First-principles data

According to MGGAC, Ga4Y5 (C2/m) has a calculated E_gap of 0.0 eV.
According to mBJ, SrMg2Bi2O8 (R-3) has a calculated E_gap of 2.5 eV.
At the PBEsol+DMFT level, CoPd2 (Pnma) shows a calculated E_gap of 0.0 eV.
At the DFT (PBEsol) level, Ni3Ti-type Pt3Ti (+0.5% biaxial strain in the (10-10) plane) shows a calculated E_gap of 0.0 eV.
At the GLLB-SC level, P8SiSn3Zn4 (C2) (-1.2% biaxial strain in the (001) plane) shows a calculated E_gap of 2.1 eV.
At the HSE12 level, WNi4 (I4/m) (on the lattice of MnNi4) shows a calculated E_gap of 0.0 eV.
According to evGW0@r2SCAN, Pb5S2Se2Te (C2/m) (-2.25% uniaxial strain along [010]) has a calculated E_gap of 0.7 eV.
According to r2SCAN+rVV10, ZrHfSe2Te2 (P2/m) has a calculated E_gap of 0.0 eV.